Crystal  Space group  Theory  Lattice parameter along the a axis [angstrom]  Cell parameter along the b axis [angstrom]  c-axis lattice parameter [angstrom]
orthorhombic V3Co2Ni2C7  Cmcm  PBE  3.587  17.01  7.829